Calculated properties

When a short-circuited metal-insulator-metal stack (metal: Cr(001), insulator: wurtzite AlN(0001)) (8 cation planes thick, bcc Cr strained to fit the film, abrupt single-domain model, at the interface that the polarization points toward) is calculated with r2SCAN+rVV10 (remark: not checked against measurements), the areal density of contacts from the film's Al to the electrode's Cr is 37.7 per nm², the shortest length of contacts from the film's Al to the electrode's Cr is 2.59 Å and the mean length of contacts from the film's Al to the electrode's Cr is 2.79 Å.